DFT-HSE06 run on Ag2In2Sn [P4/mbm, No. 127] (remark: doubtful: it includes the strain energy of another functional's geometry) finished: ΔEf = 0.06 eV atom⁻¹
DFT-HSE06 run on HfTa5C6 [P-3m1, No. 164], Sc_{Hf}, 1 of 4 replaced finished: energy of substitution = 0.09 eV
DFT-HSE06 run on SrFe2ZrO6 [Pmn2_1, No. 31] (remark: not the ground state; doubtful: it includes the strain energy of another functional's geometry) finished: ΔEf = -2.44 eV atom⁻¹
DFT-r2SCAN run on Yb4Rh7As6 [Im-3m, No. 229], V_{As}^0, 34-atom supercell (remark: doubtful; 4f moments left out) finished: total spin magnetic moment of the cell = 0.001 μB
DFT-PBEsol run on ZrIr5P [P4/mmm, No. 123] finished: mean density of states in a window of roughly ±0.4 eV centred on EF = 0.595 states/eV per atom
sX-LDA run on LaBiO2IBr [Imm2, No. 44] finished: median of the energy distribution of optical transitions = 6.492 eV
DFT-HSE06 run on ε-dititanium nitride(101) [P4_2/mnm, No. 136], t_film = 10.2 Å finished: calculated band gap Eg = 0.00 eV
WC run on Y6Sb2AsTe3 [P-1], neutral Te vacancy (site 2 of 2), 36-atom cell, from the pure elements (remark: doubtful: it includes the strain energy of another functional's geometry) finished: energy of formation = 4.09 eV